Calculated properties

Q: What does MACE-MPA-0 (machine-learned potential) give for a neutral missing hafnium atom (next to 7 Hf, 4 Ni and 4 Ta) in Hf3TaNi2 in Fmm2 (36-atom supercell, referenced to the pure elements)?
A: The energy of formation is 2.33 eV.